First-principles data

scheelite SrWO4 [I41/a], (001) surface by G0W0@r²SCAN, with the vacuum from r²SCAN -> ionization energy (G0W0) 8.87 eV, E_vac − E_CBM (G_0W_0) 1.81 eV
Sr5CaO6 [C2/m], (131) surface by G0W0@r²SCAN, with the vacuum from r²SCAN -> ionization energy (G0W0) 5.34 eV, E_vac − E_CBM (G_0W_0) -0.36 eV